Computed values

formula  case  theory  remark  result
subsurface F interstitial at the Si-terminated NiSi₂(111) surface  most favorable subsurface site in the top 2.58 Å for the most weakly adsorbed atom at a coverage of 5.9 F atoms per nm² (3 per supercell), the rest left on the surface  rev-vdW-DF2  -  vibrational frequency of F in the fixed host (lowest of three modes) 123 cm⁻¹; vibrational frequency of F in the fixed host (middle of three modes) 291 cm⁻¹; vibrational frequency of F in the fixed host (highest of three modes) 416 cm⁻¹
the transition state for diffusion of F into the Sc-terminated ScSi(010) surface  axes c < a < b, 1.7 F atoms/nm², between its most stable site up to 2.15 Å deep and that 2.15 to 4.3 Å deep  rev-vdW-DF2  -  vibrational frequency of F in the fixed host (lower of two modes across the path) 244 cm⁻¹; vibrational frequency of F in the fixed host (higher of two modes across the path) 397 cm⁻¹
TS for inward diffusion of F at Pd(111)  weakest-bound atom of a 10.1 atoms/nm² F adlayer (6 per supercell), between its preferred adsorption site and its preferred subsurface site in the top 2.15 Å, others still adsorbed  rev-vdW-DF2  rough, as the saddle is mainly a motion of other atoms; the saddle leads to a state with a displaced host atom  vibrational frequency of F in the fixed host (lower of two modes across the path) 160 cm⁻¹; vibrational frequency of F in the fixed host (higher of two modes across the path) 255 cm⁻¹